DFT-r2SCAN run on OsSi [Pm-3m], rearranged defect that began as N on Os's site (remark: not checked against measurements; a host atom left its site as it relaxed) finished: defect formation energy relative to the lowest-energy N site at the Os-rich limit where a native defect becomes spontaneous = 1.32 eV, defect formation energy relative to the lowest-energy N site at the Si-rich limit where a native defect becomes spontaneous = 0.00 eV, formation energy above that of the most favorable N site, for chemical potentials at the middle of their allowed range = 0.00 eV
DFT-HSE06 run on monoclinic hafnium dioxide, substitutional tantalum on the hafnium site neighboring substitutional lanthanum on the hafnium site, charge +1, spin 1/2, about C1 symmetry, nucleus: Hf with 7 O at 2.02 to 2.23 Å, 3.12 Å from the atom with the most spin (remark: the isotropic part lacks core polarization) finished: ¹⁷⁷Hf isotropic hyperfine parameter a_iso = -7.72 MHz, ¹⁷⁷Hf anisotropic hyperfine parameter b (A∥ = a + 2b) = -0.36 MHz
PBEsol on r2SCAN geometries run on Ta-site K in amorphous Ta50Si20N30, mean across local environments, one per site (remark: not checked against measurements; a learned potential made the glass; some hops differ from the host atom's; only 2 sites gave a value; sites were chosen for an easy hop of the host's atom) finished: E_bind to an adjacent Ta vacancy (> 0 for attraction) = 1.29 eV
r2SCAN on HSE06 geometries run on wurtzite AlN [P63mc], C on N's site next to Mg on Al's site, charge -1, spin 1/2, about C3v symmetry, nucleus: Al with 4 N at 1.90 to 1.93 Å, 2.82 Å from the atom with the most spin finished: ²⁷Al nuclear quadrupole coupling constant (NQCC) = 3.95 MHz, atomic spin population (Voronoi partitioning) = 0.004 electrons
DFT-HSE06 run on SiO2/Si0.5Ge0.5(001) strained to Si, Si dangling bond (backed by two Si and one Ge, a model of the Pb1 centre) near the interface, 1.0 Å into the Si0.5Ge0.5 from interface 1, total charge 0, reaction: Si• + HF → Si-F + H (remark: one path at one site in one model; not checked against measurements) finished: total-energy change from separated reactants to separated products = 0.60 eV
rev-vdW-DF2 run on atomic hydrogen adsorbed on the Ir(211) surface at a cyclopentadienyl precoverage of 2.2 nm⁻², simulation cell of 1.82 nm² in the surface plane finished: nearest-neighbour H_ads–Ir_surf distance = 1.61 Å
HSE06-D3(BJ)//r2SCAN+rVV10 with a ωB97M-V cluster correction run on α-cristobalite SiO2(101) at 4.9 NH2/nm², etch step (*O)3SiF + HF(g) + NH3(g) → (*O)2SiF2 + *OH + NH3(g) (HF breaking the Si-O back bond, with NH3 as the proton's relay), periodic slab with a lateral area of 1.63 nm² (remark: r2SCAN+rVV10 missed its lab check on barriers; the surface is metastable, as it has a lower form) finished: E_act (adsorbed reactants → TS) = 0.84 eV, transition-state energy minus the sum of the isolated reactant energies = -0.25 eV, reverse activation energy from an intermediate = 0.26 eV
collision-limit rate theory on PW6B95-D3(BJ)//ωB97X-D3(BJ) run on metathesis reaction ScBr3 + SiH(CH3)3 → ScHBr2 + SiBr(CH3)3 in the gas phase (remark: not checked against measurements; no saddle was found, and the real rate may be far lower) finished: log10 of the upper-bound bimolecular rate constant in cm³/(molecule·s) at 100 °C (high-pressure limit) = -24.8, log10 of the upper-bound bimolecular rate constant in cm³/(molecule·s) at 200 °C (high-pressure limit) = -21.3, log10 of the upper-bound bimolecular rate constant in cm³/(molecule·s) at 300 °C (high-pressure limit) = -19.0, log10 of the upper-bound bimolecular rate constant in cm³/(molecule·s) at 400 °C (high-pressure limit) = -17.3
HSE06+D3(BJ) run on O dangling bond (backed by one Al and one H) near the interface of amorphous Al2O3 on monolayer WSe2, 0.9 Å into the amorphous Al2O3 from interface 2, total charge 0, reaction: O-H + H′2 → O-H′ + HH′ (remark: one path at one site in one model; an end point may not be fully relaxed; more than one step, with one saddle converged; not checked against measurements) finished: activation barrier in the forward direction = 1.67 eV, activation energy for the reverse reaction, Ea,r = 1.67 eV
HSE06 on r2SCAN geometries run on amorphous indium gallium zinc oxide with an atomic ratio of In:Ga:Zn = 3:2:1, O atom (bonded to 1 In and 2 Ga; 2.99 Å from the defect) at an O vacancy holding one H (charge +1; as H on metal; the missing O was bonded to 1 In, 1 Ga and 1 Zn; nearest metals Ga at 1.8 Å, Zn at 1.9 Å, In at 2.3 Å, Ga at 3.2 Å and Ga at 3.5 Å) (remark: such values missed their lab check; a learned potential made the glass; the sign means little, as η is near 1) finished: C_Q(¹⁷O) = 4.61 MHz
HSE06 ΔSCF on r2SCAN+rVV10 geometries run on hydroxylated hexagonal La2O3(0001) surface at a coverage of 10.0 OH nm⁻², C atom (bonded to 2 O and C, and to O of the surface) of intact adsorbed acetic acid, adsorbed at a surface density of 0.83 × 10¹⁴ per cm² (remark: not checked against measurements; one of several forms of this termination; the surface is metastable, as it has a lower form; at best metastable, as a reacted form is lower; a bond of the surface opens; a little less sure, as it converged slowly) finished: C 1s core-electron binding energy shift (ΔCEBE) relative to C bound to 2 O and C in an isolated AcOH molecule = -2.69 eV
LAK on r2SCAN geometries run on amorphous gallium zinc oxide with an atomic Ga:Zn ratio of 2:1, Ga atom (bonded to 4 O; 2.50 Å from the defect) at an O vacancy holding one H (charge -1; as H on metal; the missing O was bonded to 2 Ga and 1 Zn; nearest metals Ga at 1.7 Å, Zn at 2.0 Å, Ga at 2.5 Å, Zn at 3.0 Å and Ga at 3.1 Å) (remark: such values missed their lab check; a learned potential made the glass; metals trap two of the electrons) finished: ⁷¹Ga NMR quadrupolar coupling parameter C_Q = 31.2 MHz
PBEsol + non-self-consistent spin-orbit coupling on rescaled r2SCAN geometries run on ruthenium monosilicide [Pm-3m], freestanding (110) thin film (t = 2.27 nm), 11-atomic-layer film with current flowing along [001] at 300 K (remark: not checked against measurements) finished: ballistic electrical conductance per unit width with a rigid -0.2 eV shift of the Fermi level = 17.2 G₀/nm, ballistic electrical conductance per unit width with a rigid -0.1 eV shift of the Fermi level = 17.3 G₀/nm, ballistic electrical conductance per unit width with a rigid +0.1 eV shift of the Fermi level = 17.3 G₀/nm, ballistic electrical conductance per unit width with a rigid +0.2 eV shift of the Fermi level = 16.4 G₀/nm
DFT-r2SCAN run on HZO [Pc], missing oxygen atom neighboring substitutional lanthanum on the zirconium site, O position, neighbour shell 1 Hf + 2 Zr averaging 2.11 Å, spin moment 0 μB at q = -1, 1 μB at q = -2 (remark: one charge is never the lowest (negative U); such energies were too low in their lab check) finished: vertical excitation energy from the defect level to the CBM, initial charge state -2 = 0.86 eV
r2SCAN+rVV10//rev-vdW-DF2 run on SiH3 adsorbed on Mo(110) precovered with 6.2 I per nm², 1.12 nm² cell (remark: the same calculation in rev-vdW-DF2 missed its lab check on clean surfaces; an adsorbed state may be short-lived) finished: formation energy ΔEf with respect to gaseous SiH4 and H2 = -0.86 eV, shift in adsorption energy vs. the clean surface (positive if weaker) = 1.50 eV
r2SCAN ΔSCF on HSE06 geometries run on Al2O3-covered 4H-SiC(0001), Al atom (bonded to 5 O at 1.88 to 2.05 Å; 4.1 Å from the defect's centre; 2.1 Å into the amorphous Al2O3 from the interface at the Si face (0001) of 4H-SiC) at interstitial H (charge +1; 4.0 Å into the amorphous Al2O3 from the interface at the Si face (0001) of 4H-SiC) in a stack (remark: atoms' shifts narrowly missed their lab check; one small model of the interface; the frozen core made Al's shifts 12% off in test molecules) finished: ΔBE(Al 2p) vs. the interior mean of defect-free amorphous Al2O3 = 0.87 eV
PBE0-D3(BJ)//ωB97X-D3(BJ) run on reactant complex of the gas-phase protolysis Pt(CH3)CpF2 + HF → PtCpF3 + CH4, S = 0 (remark: not checked against measurements) finished: 298 K enthalpy referenced to the isolated reactants = -65.3 kJ mol⁻¹
harmonic transition-state theory on optB88-vdW//rev-vdW-DF2 run on reaction Rh(MeCp)* → Rh* + (MeCp)* on Rh(211) (remark: the same calculation in rev-vdW-DF2 missed its lab check on barriers; an adsorbate's ring lies on the surface, and has nearly left its metal) finished: log10 k_fwd (s⁻¹) at 200 °C = 7.5, log10 k_fwd (s⁻¹) at 300 °C = 8.3, log10 k_fwd (s⁻¹) at 400 °C = 9.0
rev-vdW-DF2//r2SCAN+rVV10 run on bare α-Al2O3(0001), reaction WCl5 → WCl4* + Cl* (dissociative adsorption), periodic cell with a 1.37 nm² cross section (remark: not checked against measurements; includes a rearrangement of the surface) finished: reactant adsorption energy (negative if bound) = -2.97 eV
DFT-r2SCAN run on a-InGaZnO4 cooled at a rate of 270 × 10¹² K/s, O atom (bonded to 2 In and 1 Zn; 3.66 Å from the defect) at an O vacancy with one H 3.6 Å away (charge -1; as H on metal; the missing O was bonded to 2 In and 1 Ga; the metals nearest to the vacant site are Zn at 1.5 Å, In at 1.9 Å, Zn at 2.1 Å, Zn at 2.6 Å and Ga at 3.0 Å) (remark: not checked against measurements; a learned potential made the glass; metals trap two of the electrons, and in HSE06 such forms are almost never as stable as charge +1; includes a lasting rearrangement of the glass; without the cell's charged background, about 0.2 eV higher per unit of positive charge; with the core hole its sign may differ) finished: initial-state O 1s core-level shift (CLS) from the mean O binding energy in the defect-free film = -0.04 eV, defect-induced initial-state shift in the O 1s binding energy of the same atom = -0.02 eV
PBEsol ΔSCF on r2SCAN+rVV10 geometries run on bare β-Ga2O3(010), O atom (bonded to C, and to Ga of the surface) of intact adsorbed acetylacetone (enol), coverage 0.73 per nm² (remark: its lab check passed, but had no case like this; the surface is metastable, as it has a lower form; at best metastable, as a reacted form is lower; a bond of the surface opens) finished: EB(O 1s) (adsorbate-free surface E_vac = 0, calibrated to one experimental line) = 537.79 eV, ΔBE(O 1s) vs. the substrate peak = 1.36 eV
RPBE on r2SCAN geometries run on vanadium aluminum carbide [P63/mmc], substitutional palladium on the carbon site (remark: not checked against measurements) finished: dissolution energy of Pd with bulk Pd and diamond as reference states = 5.59 eV
RPBE//rev-vdW-DF2 run on CH3CH(CH3)OH(ads) → CH3CH(CH2)OH(ads) + H(ads) on Ru(0001) with 1.3 nm⁻² of preadsorbed 2,4-dimethylpentadienyl, 1.59 nm² cell, dmpd: 2,4-dimethylpentadienyl (remark: the clean surface's cell may differ in width) finished: ΔΔE_TS (covered − clean, each vs. gas phase) = 0.42 eV
HSE06 (partly with r2SCAN force constants) + T-matrix run on 4H-silicon carbide, substitutional rhodium on the silicon site, 4H polytype, +1 charge state at the silicon h site (remark: not checked against measurements; the defect's scattering is probably a little low; a charged defect's resonance can depend on the cell's size; from a small supercell, whose images affect the defect strongly) finished: first (lowest) phonon-scattering resonance frequency, from phase shifts, whether sharp or broad = 4.5 THz